[LDA] Zr3S2Se4, freestanding sheet, in the Sn3S2Se4 lattice: calculated energy gap = 0.59 eV